## TaZrC2 (R-3m)
rev-vdW-DF2 results
electronic DOS in a window of about ±0.2 eV centered on the Fermi energy: 0.255 states/eV per atom

## A7 antimony, at a pressure of 3 GPa
PBE results
remark: doubtful
electronic DOS in a window of about ±0.2 eV centered on the Fermi energy: 0.084 states/eV per atom

## Zr2PtNiSi4 (Pm), ε_biax = -2% in the (001) plane
PBE results
longest Ni–X distance (X = first-shell neighbor): 2.647 Å
strain perpendicular to the (001) plane: 2.376 %

## Ruddlesden-Popper strontium orthostannate (I4/mmm)
PBEsol results
cell volume per atom: 14.8 Å³ per atom